At the transition-state theory on rev-vdW-DF2//r2SCAN+rVV10 level, the reaction Hf(NMe2)4 → Hf(NMe2)3* + NMe2* (Hf(NMe2)4 = tetrakis(dimethylamido)hafnium) at a full inhibitor layer of diethyl disulfide (bound by Et2S2 → 2 C2H5S*; 2.7 per nm²), less one molecule per cell, on clean W(110) surface (10 Pa gas pressure, 1.48 nm² cell) (remark: not checked against measurements; an unconfirmed saddle; the inhibitors move aside, over an unknown barrier; the product can fall back, so it assumes a further step that takes 1 s; the reference layer relaxed to a lower form; with estimated vibrations) shows a log10 of the site-normalised net rate (s⁻¹) at 150 °C, parallel reactions not considered of -15.6, a log10 of the site-normalised net rate (s⁻¹) at 250 °C, parallel reactions not considered of -16.4 and a log10 of the site-normalised net rate (s⁻¹) at 350 °C, parallel reactions not considered of -16.9. At the transition-state theory on r2SCAN+rVV10 level, the reaction [C6H5N]H* + LaCp3 → [C6H5N]La(C5H5)2* + CpH (LaCp3 = tris(cyclopentadienyl)lanthanum) at a full inhibitor layer of aniline (bound by aniline → C6H6N* + ½ H2; 4.5 per nm²), less one molecule per cell, on clean TiN(100) surface (10 Pa gas pressure, 1.78 nm² cell) (remark: not checked against measurements; from a constrained structure, not a true saddle; the final products' energy is unknown; with estimated vibrations) shows a log10 of the site-normalised net rate (s⁻¹) at 150 °C, parallel reactions not considered of -24.2, a log10 of the site-normalised net rate (s⁻¹) at 250 °C, parallel reactions not considered of -19.8 and a log10 of the site-normalised net rate (s⁻¹) at 350 °C, parallel reactions not considered of -16.8. At the transition-state theory on r2SCAN+rVV10 level, the reaction MoCl5 → MoCl4* + Cl* at a full inhibitor layer of trimethoxy(propyl)silane (bound by Si(nPr)(OMe)3 + H* → SiC5H13O2* + CH4O; 2.5 per nm²) on amorphous HfO2 surface with an OH density of 6.7 nm⁻² (10 Pa gas pressure, 1.19 nm² cell) (remark: not checked against measurements; a product has no bond to the surface, and might desorb; a surface atom is drawn up, over an unknown barrier; from a constrained structure, not a true saddle; one patch of a glass that a learned potential made; with estimated vibrations) shows a log10 of the site-normalised net rate (s⁻¹) at 250 °C, parallel reactions not considered of -9.2, a log10 of the site-normalised net rate (s⁻¹) at 400 °C, parallel reactions not considered of -7.6 and a log10 of the site-normalised net rate (s⁻¹) at 550 °C, parallel reactions not considered of -6.6. At the transition-state theory on HSE06-D3(BJ)//r2SCAN+rVV10 level, the reaction [C6H5O3P]H* + Ru(EtCp)2 → [C6H5O3P]Ru(EtCp)* + EtCpH (Ru(EtCp)2 = bis(ethylcyclopentadienyl)ruthenium) at a full inhibitor layer of phenylphosphonic acid (bound by PhPO3H2 + OH* → PC6H6O3* + H2O; 3.4 per nm²) on amorphous SiO2 surface with an OH density of 4.1 nm⁻² (10 Pa gas pressure, 1.45 nm² cell) (remark: not checked against measurements; from a constrained structure, not a true saddle; one patch of a glass that a learned potential made; the slab has a lower form; with estimated vibrations) shows a log10 of the site-normalised net rate (s⁻¹) at 150 °C, parallel reactions not considered of -26.0, a log10 of the site-normalised net rate (s⁻¹) at 250 °C, parallel reactions not considered of -21.7 and a log10 of the site-normalised net rate (s⁻¹) at 350 °C, parallel reactions not considered of -18.7. According to transition-state theory on r2SCAN+rVV10, the reaction Ru(EtCp)2 → C14H17Ru* + H* (by C-H scission; Ru(EtCp)2 = bis(ethylcyclopentadienyl)ruthenium) at a full inhibitor layer of FC6H4NH2 (bound by FC6H4NH2 → C6H5NF* + ½ H2; 2.5 per nm²) on clean Ru(0001) surface (10 Pa gas pressure, 1.57 nm² cell) (remark: not checked against measurements; assumes that the H is carried off; with estimated vibrations) has a log10 of the site-normalised net rate (s⁻¹) at 150 °C, parallel reactions not considered of -3.8, a log10 of the site-normalised net rate (s⁻¹) at 250 °C, parallel reactions not considered of -3.4 and a log10 of the site-normalised net rate (s⁻¹) at 350 °C, parallel reactions not considered of -3.1. At the transition-state theory on r2SCAN+rVV10 level, the reaction Ru(EtCp)(dmpd) → C14H19Ru* + H* (by C-H scission; Ru(EtCp)(dmpd) = (2,4-dimethylpentadienyl)(ethylcyclopentadienyl)ruthenium) at a full inhibitor layer of 3-hexyne (bound by hexyne → C6H9* + ½ H2; 2.7 per nm²), less one molecule per cell, on clean Cu(111) surface (10 Pa gas pressure, 1.48 nm² cell) (remark: not checked against measurements; an unconfirmed saddle; assumes that the H is carried off; the inhibitors move aside, over an unknown barrier; with estimated vibrations) shows a log10 of the site-normalised net rate (s⁻¹) at 150 °C, parallel reactions not considered of -7.2, a log10 of the site-normalised net rate (s⁻¹) at 250 °C, parallel reactions not considered of -6.0 and a log10 of the site-normalised net rate (s⁻¹) at 350 °C, parallel reactions not considered of -5.2.